DFT results

| formula | space group | system | method | V/N [A^3/atom] |
|---|---|---|---|---|
| tetragonal GdRhP | I41md | - | DFT-PBEsol | 18.3 |
| cubic LiVRuSi | F-43m | - | DFT (LDA) | 12.0 |
| hexagonal Ti2AlN | P63/mmc | -1.5% biaxial strain in the (11-20) plane | DFT (r2SCAN) | 12.8 |
| Co5Al | P4/mmm | - | DFT-PBEsol | 10.9 |